1. dimerized Si(100) (2×1) with a monolayer of H, one on each dimer atom, O atom (in C5H9O2; bonded to H and C; donating an H bond to O) of reacted acetylacetone (enol) (turned into C5H9O2 (with H from the slab, on Si)), coverage 0.85 per nm²: PBEsol ΔSCF on r2SCAN+rVV10 geometries (remark: not checked against measurements; other products may be lower) core-level O 1s binding-energy shift (relative to O bonded to H and C in gaseous Hacac) -1.39 eV
2. amorphous InGaZnO4, O atom (neighbours Ga at 1.85 Å (which has 4 O), Ga at 1.89 Å (4 O), Zn at 1.93 Å (4 O)), defect-free, quenched sample 5: r2SCAN ΔSCF (remark: not checked against measurements; a learned potential made the glass) ΔEB(O 1s) with respect to the pristine-film O average 0.67 eV
3. a-In–Ga–Zn–O with cation ratio In:Ga:Zn = 1:3:2, O atom (of a hydroxyl; neighbours Zn at 1.98 Å (which has 5 O), In at 2.15 Å (6 O); H at 0.982 Å; 0.98 Å from the defect) at interstitial H (charge -1; as a hydroxyl; nearest metals Zn at 2.4 Å, In at 2.7 Å, In at 2.8 Å, Ga at 2.8 Å and Ga at 3.0 Å): HSE06 ΔSCF on r2SCAN geometries (remark: a learned potential made the glass; it may ionize in a larger cell; metals trap two of the electrons, and in HSE06 such forms are almost never as stable as charge +1; without the cell's charged background, about 0.2 eV higher per unit of positive charge) ΔEB(O 1s) with respect to the pristine-film O average 0.59 eV
4. am-SiO₂ with a surface OH concentration of 4.1 per nm², O atom (in C7H9O2Si; bonded to C and Si) of the adsorbed product of the step O-SiPh(OMe)2* + H2O → O-SiPh(OH)(OMe)* + MeOH (earlier: SiPh(OMe)3 binds at O-H and loses OMe as MeOH), coverage 0.69 per nm²: r2SCAN ΔSCF on r2SCAN+rVV10 geometries (remark: not checked against measurements; one small patch, and a learned potential made the glass; the surface is metastable, as it has a lower form; the product may have lower forms) core-level O 1s binding-energy shift (relative to O bonded to C and Si in gaseous SiPh(OMe)3) 0.41 eV, initial-state part of the O 1s shift (relative to O bonded to C and Si in gaseous SiPh(OMe)3) 0.93 eV, final-state (screening) part of the O 1s shift (relative to O bonded to C and Si in gaseous SiPh(OMe)3) -0.52 eV
5. a-Al₂O₃/a-In₃GaZn₂O₈ stack, O atom (bonded to 1 H at 0.98 Å, 1 Al at 2.01 Å and 1 In at 2.12 Å; bonded to the added H; 0.7 Å into the amorphous In3GaZn2O8 from the interface) at an O vacancy with added 2 H (charge +2; 2.0 Å into the amorphous In3GaZn2O8 from the interface) in a stack: HSE06 ΔSCF (remark: atoms' shifts narrowly missed their lab check; one small model of the interface; includes a wider rearrangement of the stack; the passivant doesn't stay bonded at the defect) defect-induced shift in the O 1s binding energy of the same atom 1.92 eV
6. bixbyite In2O3 (space group Ia-3), Pb on In's site, charge +1, on the In site with 6 O at 2.13 to 2.23 Å, atom: O with 1 Pb at 2.14 Å and 3 In at 2.21 to 2.26 Å, 2.1 Å from the defect: r2SCAN ΔSCF (remark: such values missed their lab check) EB(O 1s) − EB(O 1s, perfect crystal) 0.62 eV, initial-state O 1s binding-energy shift with respect to the pristine crystal 0.85 eV, screening contribution to the O 1s binding-energy shift with respect to the pristine crystal -0.23 eV
7. amorphous ternary oxide containing indium and zinc in a mole ratio of 2 to 1, O atom (neighbours In at 2.12 Å (which has 5 O), In at 2.18 Å (6 O), In at 2.22 Å (5 O), In at 2.23 Å (6 O); 2.38 Å from the defect) at an O vacancy (charge +2; the missing O was bonded to 3 In and 1 Zn; nearest metals Zn at 1.9 Å, In at 2.1 Å, In at 2.4 Å, In at 2.9 Å and In at 3.3 Å): LAK ΔSCF on r2SCAN geometries (remark: not checked against measurements; a learned potential made the glass; includes a lasting rearrangement of the glass; without the cell's charged background, about 0.2 eV higher per unit of positive charge) ΔEB(O 1s) with respect to the pristine-film O average 0.37 eV
8. wurtzite zinc oxide (space group No. 186), vacant O site paired with a H interstitial defect (Vac(O)–Hᵢ), charge +1, atom: O with 4 Zn at 1.91 to 2.02 Å, 3.2 Å from the defect: PBEsol ΔSCF on r2SCAN geometries (remark: such values missed their lab check; the H fills the vacancy) EB(O 1s) − EB(O 1s, perfect crystal) 0.56 eV
9. a-In–Ga–Zn–O with cation ratio In:Ga:Zn = 1:1:2, O atom (of a hydroxyl; neighbours Zn at 2.03 Å (which has 4 O), Zn at 2.07 Å (4 O), In at 2.27 Å (6 O); H at 0.988 Å; 0.99 Å from the defect) at interstitial H (charge +1; as a hydroxyl; nearest metals Zn at 2.2 Å, Zn at 2.5 Å, Zn at 2.5 Å, In at 2.7 Å and Zn at 3.1 Å): LAK ΔSCF on r2SCAN geometries (remark: a learned potential made the glass; without the cell's charged background, about 0.2 eV higher per unit of positive charge) ΔEB(O 1s) with respect to the pristine-film O average 1.79 eV
10. amorphous In-Ga-Zn oxide (In:Ga:Zn = 2:2:1), O atom (of a hydroxyl; neighbours In at 2.09 Å (which has 5 O), In at 2.28 Å (6 O); H at 0.977 Å; 0.98 Å from the defect) at interstitial H (charge +1; as a hydroxyl; nearest metals In at 2.4 Å, In at 2.6 Å, Ga at 2.7 Å, In at 3.1 Å and In at 3.3 Å): LAK ΔSCF on r2SCAN geometries (remark: a learned potential made the glass; includes a lasting rearrangement of the glass; without the cell's charged background, about 0.2 eV higher per unit of positive charge) ΔEB(O 1s) with respect to the pristine-film O average 1.12 eV
11. α-aluminum oxide (space group No. 167), Sb substituting for Al (SbAl), charge +2, atom: O with 3 Al at 1.89 to 2.06 Å and 1 Sb at 1.93 Å, 1.9 Å from the defect: r2SCAN ΔSCF (remark: such values missed their lab check) EB(O 1s) − EB(O 1s, perfect crystal) 1.70 eV, initial-state O 1s binding-energy shift with respect to the pristine crystal 2.14 eV, screening contribution to the O 1s binding-energy shift with respect to the pristine crystal -0.44 eV
12. a-In–Ga–Zn–O with cation ratio In:Ga:Zn = 5:1:6, O atom (neighbours Zn at 1.92 Å (which has 4 O), In at 2.15 Å (5 O), In at 2.25 Å (6 O), In at 2.33 Å (6 O)), defect-free, quenched sample 4: HSE06 ΔSCF on r2SCAN geometries (remark: not checked against measurements; a learned potential made the glass) ΔEB(O 1s) with respect to the pristine-film O average 0.11 eV